Simulation summary

perovskite phase of PbTiO$_3$, (110) film at 0% biaxial strain, space group P1, pseudocubic axes a ≤ b, single domain at 0 K and fixed strain | LDA (remark: the same calculation in r2SCAN+rVV10 missed its lab check; the cell is polar, so this may be a frozen ferroelectric's response; r2SCAN+rVV10 missed a lab check of how strain shifts anatase's soft mode) | induced polarization along the film normal at E = 1 MV/cm (softer bias polarity) 15.10 μC cm⁻² | stored energy density at an out-of-plane field of 1 MV/cm in the softer direction 8.14 J/cm³